First-principles data

La₂MgCrO₆ (C2/m, #12)
functional: DFT-HSE06
clamped-ion dielectric permittivity ε(∞): 4.81
RI: 2.19
double refraction: 0.135
optical reflectivity at photon energies below E_g: 0.140
electronic polarizability α_e: 15.7 Å³ per formula unit

LaAg₃S₃ (R3̄, #148), mobile holes (h⁺)
functional: r²SCAN with spin–orbit coupling
S (900 K, doping 1e+18 cm⁻³): 789 uV/K
S (900 K, doping 1e+19 cm⁻³): 591 uV/K
S (900 K, doping 1e+20 cm⁻³): 393 uV/K
S (900 K, doping 1e+21 cm⁻³): 196 uV/K

Ba₂SrSeO₆ (Fm3̄m, #225), at 600 K
functional: DFT-r2SCAN
cutoff frequency for 50% of the phonon heat transport in 100 nm grains: 92 cm⁻¹
cutoff frequency for 90% of the phonon heat transport in 100 nm grains: 322 cm⁻¹

MgCd2S3 (Cmc21), holes
functional: r²SCAN with spin–orbit coupling
maximum PF/τ at 300 K: 13 ×10¹⁰ W/(m K² s)
maximum PF/τ at 600 K: 34 ×10¹⁰ W/(m K² s)
maximum PF/τ at 900 K: 50 ×10¹⁰ W/(m K² s)

KAlH4P4O14 (P-1)
functional: r²SCAN+rVV10
average frequency weighted by the K partial VDOS: 127 cm⁻¹
average frequency weighted by the Al partial VDOS: 418 cm⁻¹
average frequency weighted by the H partial VDOS: 1561 cm⁻¹
average frequency weighted by the P partial VDOS: 647 cm⁻¹
average frequency weighted by the O partial VDOS: 537 cm⁻¹

SrAg(CO₃)₂ (C2/c, #15)
functional: DFT-r2SCAN
remark: has imaginary modes; may be too low, without LO-TO splitting
phonon cutoff frequency: 1552 cm⁻¹

Y3ScO6 (Ia-3), Y 3d core level, reference: yttrium, in space group 194
functional: DFT-r2SCAN
electron binding energy with the valence band edge E_v taken as zero: 154.42 eV
chemical shift of the core level: -1.38 eV
initial-state contribution to the binding energy shift: -3.80 eV
screening correction to the initial-state core-level shift: 2.43 eV

BaSrBiSbO₆ (R3, #146)
functional: DFT-r2SCAN
electron polaron coupling constant α: 1.88
e⁻ polaron binding energy: 105 meV
polaron-renormalized electron effective mass: 0.60 m_e
hole Fröhlich coupling constant: 3.33
stabilisation energy of the hole polaron: 190 meV
effective LO phonon energy ħω_LO: 54 meV

NaNdO₂ (I4₁/amd, #141)
functional: DFT-r2SCAN
ΔH_f: -2.87 eV per atom

Ba₂CdBr₆ (P2₁/c, #14), at 300 K
functional: r²SCAN+rVV10
cutoff frequency for 50% of the phonon heat transport in 100 nm grains: 24 cm⁻¹
cutoff frequency for 90% of the phonon heat transport in 100 nm grains: 83 cm⁻¹

BaSm2NiO5 (Immm)
functional: r²SCAN+U
specific heat c_v at 298 K: 0.329 J/(g K)

WMo₃Se₄S₄ (P3m1, #156)
functional: r²SCAN with spin–orbit coupling
remark: The undoped crystal's own electrons and holes change the coefficient by 10 μV/K or more up to 10¹⁸ per cm³ at 600 K and up to 10¹⁹ at 900 K, and the second set's often at heavier doping and lower temperature too. Those values hang on the gap, and on giving electrons and holes the same relaxation time. r2SCAN usually makes a gap too narrow. HSE06 gives these bands a gap of 0.90 eV
S_undoped(300 K): -240 uV/K
S_undoped(600 K): -114 uV/K
S_undoped(900 K): -67 uV/K

SrGeTeO₆ (P312, #149)
functional: DFT-r2SCAN
electron polaron coupling constant α: 2.18
e⁻ polaron binding energy: 134 meV
polaron-renormalized electron effective mass: 0.73 m_e
effective LO phonon energy ħω_LO: 60 meV

ν-dysprosium borate, at 600 K
functional: DFT-r2SCAN
cubic force at classical thermal amplitudes (% of harmonic): 18
percent 4-phonon contribution to τ⁻¹ of heat-carrying phonons: 15
percentage of κ_lat carried by phonon coherences: 29

CaRh₂O₄ (Pnma, #62), at 300 K
functional: DFT-r2SCAN
phonon frequency below which 50% of the heat is carried: 101 cm⁻¹
phonon frequency below which 90% of the heat is carried: 209 cm⁻¹

Ag₃P₁₁ (Cm, #8), electrons in the conduction band
functional: HSE06 with spin–orbit coupling
S (300 K, doping 1e+18 cm⁻³): -556 uV/K
S (300 K, doping 1e+19 cm⁻³): -359 uV/K
S (300 K, doping 1e+20 cm⁻³): -177 uV/K
S (300 K, doping 1e+21 cm⁻³): -48 uV/K

GdScO3 (R-3), at 300 K
functional: DFT-r2SCAN
cutoff frequency for 50% of the phonon heat transport in 100 nm grains: 69 cm⁻¹
cutoff frequency for 90% of the phonon heat transport in 100 nm grains: 270 cm⁻¹

Cu₂Ti₃O₈ (C2/m, #12)
functional: DFT-HSE06
clamped-ion dielectric permittivity ε(∞): 5.06
RI: 2.25
double refraction: 0.274
optical reflectivity at photon energies below E_g: 0.148
electronic polarizability α_e: 19.4 Å³ per formula unit

YWN₃ (Ama2, #40)
functional: r²SCAN with spin–orbit coupling
S_undoped(900 K): -233 uV/K

ordered InAs₀.₇₅P₀.₂₅ (Pmm2, #25), electrons in the conduction band
functional: HSE06 with spin–orbit coupling
maximum PF/τ at 300 K: 0.77 ×10¹⁰ W/(m K² s)
maximum PF/τ at 600 K: 2.1 ×10¹⁰ W/(m K² s)
maximum PF/τ at 900 K: 3.9 ×10¹⁰ W/(m K² s)

Sr₂MgP₂ (Cmc2₁, #36)
functional: DFT-r2SCAN
powder SHG coefficient: 3.64 pm/V
largest second-harmonic generation d coefficient for all-parallel polarisations: 6.25 pm/V
Miller's rule coefficient Δ: 0.018 pm/V

SrAl₄ (I4/mmm, #139), 3d5/2 core orbital of strontium
functional: DFT-HSE06
binding energy relative to the Fermi level: 132.35 eV

SrP8N14 (Cmcm)
functional: DFT-r2SCAN
phonon free energy F_ph(50 K): 115 meV/atom
phonon free energy F_ph(100 K): 115 meV/atom
phonon free energy F_ph(200 K): 110 meV/atom
phonon free energy F_ph(298 K): 102 meV/atom
phonon free energy F_ph(600 K): 48 meV/atom
phonon free energy F_ph(1000 K): -72 meV/atom

filled β-Mn-type Mo₃Pd₂N
functional: DFT-r2SCAN
phonon cutoff energy: 68 meV